[r²SCAN] Sn₈Si₇C (P1, triclinic), Si-site Co (site 7 of 7), substitution level 1/14: cell parameter a = 4.025 Å, lattice parameter b = 9.266 Å, c-axis length = 10.93 Å, ⟨d_NN⟩ (dopant site, 4-fold coordination) = 2.464 Å, relative change in mean atomic volume = -4.046 %